The complex formed by substitutional W on the Hf site and substitutional Zr on the Hf site in m-HfO2 (charge +2) was studied in r2SCAN (remark: such values missed their lab check), where its initial-state O 1s core-level binding energy shift relative to the pristine crystal for an atom 1.2 Å from the defect center equals 1.77 eV, its initial-state O 1s core-level binding energy shift relative to the pristine crystal for an atom 1.3 Å from the defect center equals 0.89 eV, its initial-state O 1s core-level binding energy shift relative to the pristine crystal for an atom 2.5 Å from the defect center equals 0.39 eV, its initial-state O 1s core-level binding energy shift relative to the pristine crystal for an atom 2.6 Å from the defect center equals 1.19 eV, its initial-state O 1s core-level binding energy shift relative to the pristine crystal for an atom 2.7 Å from the defect center equals 0.38 eV and its initial-state O 1s core-level binding energy shift relative to the pristine crystal for an atom 2.8 Å from the defect center equals 1.13 eV.

The complex formed by substitutional Ga on the Zr site and substitutional Si on the Zr site in monoclinic ZrO2 (charge -1) was studied in r2SCAN (remark: such values missed their lab check), where its initial-state O 1s core-level binding energy shift relative to the pristine crystal for an atom 1.0 Å from the defect center equals 0.23 eV, its initial-state O 1s core-level binding energy shift relative to the pristine crystal for an atom 1.8 Å from the defect center equals -0.41 eV, its initial-state O 1s core-level binding energy shift relative to the pristine crystal for an atom 2.3 Å from the defect center equals -0.22 eV, its initial-state O 1s core-level binding energy shift relative to the pristine crystal for an atom 2.5 Å from the defect center equals 0.27 eV, its initial-state O 1s core-level binding energy shift relative to the pristine crystal for an atom 2.6 Å from the defect center equals -0.34 eV and its initial-state O 1s core-level binding energy shift relative to the pristine crystal for an atom 2.7 Å from the defect center equals -0.29 eV.